DFT results

crystal  space group  theory  remark  energy of formation [eV/atom]
WGeSi  Cmcm  r²SCAN+rVV10  doubtful: it includes the strain energy of another functional's geometry  -0.08